rev-vdW-DF2//r2SCAN+rVV10 predicts that the reaction I* + H* → HI(g) (recombinative desorption) at neighbouring atoms of two dimers in one row (Ge-I and Ge-H) on H-terminated Ge(001)-(2×1) except at the reaction site (lateral cell area of 2.56 nm²) (remark: not checked against measurements) has an energy change of reaction, final state = separated products of 2.22 eV.
harmonic transition-state theory on optB88-vdW//rev-vdW-DF2 gives the forward step Al(N(CH<sub>3</sub>)<sub>2</sub>)* → Al* + N(CH<sub>3</sub>)<sub>2</sub>* on the mixed Al/Ru-terminated RuAl(110) surface (remark: the same calculation in rev-vdW-DF2 missed its lab check on barriers) a log10 of the forward rate coefficient in s⁻¹ at 200 °C of 3.0, a log10 of the forward rate coefficient in s⁻¹ at 300 °C of 4.4, a log10 of the forward rate coefficient in s⁻¹ at 400 °C of 5.4 and a common logarithm of the rate constant of the back reaction in s⁻¹ per site, at 300 °C and unit coverages of 9.1.
HSE06 predicts that Si on the N site paired with a substitutional Al impurity at the Si site (Si<sub>N</sub>–Al<sub>Si</sub>) in β-N<sub>4</sub>Si<sub>3</sub> (charge +1, spin 1/2, on the N site with 3 Si at a mean 1.73 Å, about C1 symmetry, nucleus: Al with 3 N at 1.77 to 1.79 Å and 1 Si at 2.49 Å, part of the defect, 2.49 Å from the atom with the most spin) (remark: this charge is never the stable one; the isotropic part lacks core polarization) has an aluminum-27 A-tensor principal value closest to zero of 10.5 MHz, an intermediate-magnitude principal value of the ²⁷Al hyperfine tensor of -16.7 MHz and a largest-magnitude principal value of the ²⁷Al hyperfine tensor of -17.1 MHz.
ωB97M-V/SMD//B3LYP-D4 gives the first transition state in the aqueous cleavage of the Si-O bond of Si(OSiH3)3-OH (a cluster model of SiO2) by water (helped by ethylenediamine) (3 further explicit waters, etchant at 1 mol/L, associative path; at this point: Si-O forms and H transfer) a WBI(Si–O_leaving) of 0.77, an IAO net charge q(Si) of the central atom of 1.86 e, an IAO atomic charge on the departing O atom of -0.91 e and a Wiberg bond index (WBI) for the incipient Si–O bond of 0.23.
PBEsol on r2SCAN geometries gives Ni migration by the vacancy mechanism in Ni2Al3 [P-3m1] (self-diffusion) (remark: not checked against measurements; the whole cell distorts, so it may depend on the cell's size; activation energies built on it missed their lab check) a migration barrier within the (001) plane of 2.45 eV and an upper bound on the migration barrier for three-dimensional diffusion of 2.68 eV.
ωB97M-V/SMD//B3LYP-D4 with no outer waters gives the aqueous conversion of [VF2(OH)2(H2O)2]⁻ (distorted octahedral, triplet) to [VF2(OH)2(H2O)]⁻ (trigonal bipyramidal, triplet) (H₂O(l) used to balance the equation) (remark: not checked against measurements) a standard Gibbs free energy change at 25 °C of -9.9 kJ mol⁻¹.
TASK on r2SCAN geometries gives GaAlAs2 (P-4m2) with O on 1.56% of the As sites (3.4×10²⁰ cm⁻³) (ordered alloy, periodic array of neutral dopants, at the undoped r2SCAN lattice, site symmetry mm2, no spin-orbit coupling) (remark: not checked against measurements; another form is close in energy, and other methods may prefer it) a supercell magnetic moment per dopant atom of 1 μ_B, an O local moment of 0.03 μ_B and a magnetic moment on the atoms neighboring O of 0.34 μ_B.
r²SCAN gives a substitutional S impurity at the O site paired with a substitutional Mg impurity at the Hf site (S<sub>O</sub>–Mg<sub>Hf</sub>) in monoclinic HfO<sub>2</sub> (charge -2, on the O site with 3 Hf at 2.04 to 2.14 Å, atom: S with 1 Mg at 2.32 Å, 4 Hf at 2.39 to 3.12 Å and 6 O at 2.74 to 2.94 Å, part of the defect) a ground-state Bader charge of S of -1.20 e.
ωB97M-V/C-PCM//B3LYP-D4 predicts that the Si-O hydrolysis step in acidic wet etching of SiO<sub>2</sub> (modeled by the Si(OSiH<sub>3</sub>)(OH)<sub>2</sub>-OH cluster) with aqueous H<sub>3</sub>O⁺ (associative pathway, 3 additional explicit waters, etchant concentration 1 mol/L) (remark: this method missed its lab check; probably too high, as the hydronium must stay beside the bond) has a free energy of the pre-reaction complex with respect to the isolated reactants at 25 °C of 26.9 kJ mol⁻¹, a Gibbs free energy of the first transition state (Si-O bond formation and H transfer) relative to the separated reactants at 25 °C of 74.1 kJ mol⁻¹, a Gibbs free energy of the intermediate (adduct) relative to the separated reactants at 25 °C of 62.9 kJ mol⁻¹, a ΔG(TS2, Si–O cleavage + H transfer) vs. separated reactants at 25 °C of 69.9 kJ mol⁻¹ and a relative free energy of the product complex (PC) at 25 °C, with the sum of the isolated reactants set to zero of 28.5 kJ mol⁻¹.
r2SCAN on r2SCAN+rVV10 geometries gives one HF molecule in non-crystalline SiO<sub>2</sub> of normal mass density from a bond-switching simulation (at one cell's bottleneck, in a ring of 7 Si and 7 O atoms, centred 2.45 Å from the nearest atom of the undisturbed glass, closest contact H to O 1.62 Å) (remark: not checked against measurements; the glass is a bond-switching model) an E<sub>a</sub> for permeation (highest transition state on the easiest route through the glass vs. the free gas) of 0.06 eV and a migration barrier from the lowest-energy site to the highest saddle point on the most favorable path through the glass of 0.42 eV.
r²SCAN gives interfacial diffusion of Al at the Ru(0001)/TiN(111) coincidence interface with Ti-terminated TiN (16:13 surface unit cells, twist angle 13.9°, in-plane strain in TiN of 0.3% and 0.3%) (remark: this method missed its lab check; an idealized interface) a migration energy of the Al–vacancy pair on Ru sites along [2-1-10] of 2.12 eV and a migration energy of the Al–vacancy pair on Ru sites along [01-10] of 2.12 eV.
B3LYP-D4/C-PCM predicts that the first intermediate in the aqueous cleavage of the Si-Si bond of SiH2-SiH2 in the ring SiH2(SiH2)5 (a cluster model of amorphous silicon) by HF2⁻ (3 further explicit waters, etchant at 1 mol/L, associative path; at this point: adduct) has a Si–Si distance to the leaving group of 2.478 Å, a length of the new Si-F bond of 1.887 Å and a new bond–leaving group bond angle of 177 degrees.
r²SCAN predicts that a substitutional Pd impurity at the Ta site (Pd<sub>Ta</sub>) in rock-salt CTa [Fm-3m] (remark: not checked against measurements) has an isotropic elastic dipole (positive for lattice expansion) of 3.3 eV.
r2SCAN+rVV10 gives a single Ge atom adsorbed on monolayer hexagonal BN (remark: this method missed its lab check on barriers) an E<sub>a</sub> for hopping along the fast-diffusion direction of 0.342 eV.
rev-vdW-DF2 predicts that a single Si adatom on Si(100)-(2×1), with one Cl on each dimer atom (remark: not checked against measurements; the adatom is metastable, as it's lower once it enters or rearranges the surface) has an energy change on adsorbing an isolated atom on the surface (negative if bound) of -2.144 eV.
transition-state theory on r2SCAN+rVV10 predicts that a single W adatom on Ta(110) with Ag in a quarter of its top layer (remark: not checked against measurements; the added element's arrangement is assumed) has a surface-diffusion hop rate per path, lowest-barrier direction, 25 °C of 2.7e-11 s⁻¹, a surface-diffusion hop rate per path, lowest-barrier direction, 100 °C of 1.2e-06 s⁻¹, a surface-diffusion hop rate per path, lowest-barrier direction, 250 °C of 0.22 s⁻¹ and a surface-diffusion hop rate per path, lowest-barrier direction, 400 °C of 190 s⁻¹.
HISS gives an O vacancy with added 2 F near the interface of SiO<sub>2</sub> on 4H-SiC(11-20) (depth in a-SiO<sub>2</sub> = 0.6 Å, relative to interface 1) (remark: one site in one model; shallow levels aren't counted) a stable charge state across the 4H-SiC band gap of 0.00 e.
HSE06 predicts that interstitial C in monoclinic ZrO2 [P21/c] (net spin 1 μB at charge +1 and 0 μB at charge 0) (remark: one charge is never the lowest (negative U)) has a (+1/0) thermodynamic transition level above the valence band edge of 3.63 eV and a (+1/0) thermodynamic transition level below the conduction band edge of 1.66 eV.
r²SCAN gives an O atom (bonded to 2 In and 2 Ga; 3.81 Å from the defect) at interstitial H (charge +1; as a hydroxyl; nearest metals Ga at 2.4 Å, Ga at 2.5 Å, Ga at 2.5 Å, Zn at 2.6 Å and In at 3.1 Å) in amorphous In-Ga-Zn-O (In:Ga:Zn = 1:3:2) (remark: not checked against measurements; a learned potential made the glass; without the cell's charged background, about 0.2 eV higher per unit of positive charge; with the core hole its sign may differ) an O 1s BE shift (initial state only) vs. mean O BE of the defect-free film of 0.30 eV and an initial-state oxygen 1s core-electron binding energy minus that of the same atom without the defect of 0.09 eV.
RPBE on rescaled r2SCAN geometries gives C interstitial migration in Al<sub>3</sub>Ru<sub>2</sub> [I4/mmm] (remark: not checked against measurements) an E<sub>m</sub> (3D diffusion, without ZPE) of 1.72 eV and an activation energy for three-dimensional migration including r2SCAN zero-point energy of 1.68 eV.
r2SCAN+rVV10 on rescaled rev-vdW-DF2 geometries gives outdiffusion of atomic oxygen at the nickel/silicon-terminated NiSi(010) surface (axes b < a < c, outward move of the weakest-bound O from an adlayer of 5.2 atoms/nm² (3 per cell), from its most stable site no more than 2.15 Å below the surface to the most stable surface site, other O atoms left on the surface) (remark: not checked against measurements; a whole plane shifted sideways, so it may depend on the slab's size; metastable, as a structure with a displaced host atom lies lower; a lower route may have been missed) an overall electronic energy barrier (w/o ZPVE) of 0.39 eV.
PBEsol on HSE06 geometries predicts that an O vacancy with added N (charge +5; 5.0 Å into the amorphous Al2O3 from the interface; nearest its centre are N at 0.0 Å, O at 1.2 Å and O at 1.3 Å) in a stack of amorphous Al2O3 on amorphous InGa3Zn2O8 (remark: atoms' shifts narrowly missed their lab check; one small model of the interface; includes a wider rearrangement of the stack; atoms move off their sites) has an initial-state shift in the 1s binding energy of one oxygen atom caused by the defect centered 1.2 Å away of 3.33 eV, an initial-state shift in the 1s binding energy of one oxygen atom caused by the defect centered 1.3 Å away of 4.02 eV, an initial-state shift in the 2p binding energy of one aluminum atom caused by the defect centered 2.0 Å away of 1.03 eV, a defect-induced O 1s core-level binding energy shift (initial-state approximation, single atom at 2.6 Å from the defect centre, lower-valued of 2 groups there) of 0.31 eV, a defect-induced chemical shift of the oxygen 1s binding energy (initial state, one atom, higher-valued of 2 environments at 2.6 Å from the defect centre) of 0.51 eV and an initial-state shift in the 2p binding energy of one aluminum atom caused by the defect centered 2.8 Å away of 1.44 eV.
HSE06 ΔSCF on r2SCAN geometries gives Si on Al's site next to interstitial H in rhombohedral LaAlO3 [R-3c] (charge 0, atom: O with 1 Si at 1.72 Å and 4 La at 2.33 to 3.14 Å, 1.7 Å from the defect) (remark: such values missed their lab check) an O 1s BE shift vs. pristine crystal of -0.44 eV.
r²SCAN predicts that cleavage on the (10-11) plane of Zr [P63/mmc] (cut between atomic planes 2.06 Å apart) (remark: not checked against measurements; r2SCAN probably overstates the clean faces' magnetism) has an ideal work of separation to form two surfaces relaxed with (1×1) periodicity of 3.41 J/m2, an unrelaxed cleavage energy (total for both faces) of 3.52 J/m2, a critical cleavage stress σ<sub>c</sub> for rigid separation of 15.1 GPa, a separation δ at maximum traction of 0.99 Å and a rigid separation energy per cut bond of 0.60 eV.